BiLa3S6 (R-3, no. 148)
functional: r²SCAN and r²SCAN+rVV10
electronic dielectric constant: 6.27
ionic permittivity: 11.1
refraction index: 2.50
refractive index anisotropy (Δn): 0.097
sub-gap reflectivity R: 0.184
electronic part of the polarisability (αel): 44.7 Å³ per formula unit

Fe2SrBa2O6 (I4/mmm, no. 139)
functional: HSE06
electronic dielectric constant: 4.38
refraction index: 2.09
refractive index anisotropy (Δn): 0.174
sub-gap reflectivity R: 0.125
electronic part of the polarisability (αel): 20.7 Å³ per formula unit

InMgBr3 (Pnma, no. 62)
functional: HSE06
electronic dielectric constant: 4.41
refraction index: 2.10
refractive index anisotropy (Δn): 0.052
sub-gap reflectivity R: 0.126
electronic part of the polarisability (αel): 17.9 Å³ per formula unit

CrHgPb2O6 (P-1, no. 2)
functional: r²SCAN and r²SCAN+rVV10
electronic dielectric constant: 5.01
ionic permittivity: 9.60
refraction index: 2.24
refractive index anisotropy (Δn): 0.232
sub-gap reflectivity R: 0.146
electronic part of the polarisability (αel): 22.3 Å³ per formula unit

C12H8CoN10 (C2/m, no. 12)
functional: r²SCAN+rVV10 and HSE06
remark: has imaginary modes
electronic dielectric constant: 2.83
refraction index: 1.68
refractive index anisotropy (Δn): 0.095
sub-gap reflectivity R: 0.065
electronic part of the polarisability (αel): 31.9 Å³ per formula unit
wavenumber of the highest-lying longitudinal polar phonon: 3244 cm^-1

BaNb2O6 (C2221)
functional: r²SCAN
electronic dielectric constant: 4.89
ionic permittivity: 42.8
refraction index: 2.21
refractive index anisotropy (Δn): 0.098
sub-gap reflectivity R: 0.142
electronic part of the polarisability (αel): 16.7 Å³ per formula unit

TlV3O8 (P21/m)
functional: HSE06
electronic dielectric constant: 4.52
refraction index: 2.13
refractive index anisotropy (Δn): 0.285
sub-gap reflectivity R: 0.130
electronic part of the polarisability (αel): 21.1 Å³ per formula unit

SnY2CaO6 (R3, no. 146)
functional: HSE06
electronic dielectric constant: 3.58
refraction index: 1.89
refractive index anisotropy (Δn): 0.046
sub-gap reflectivity R: 0.095
electronic part of the polarisability (αel): 15.3 Å³ per formula unit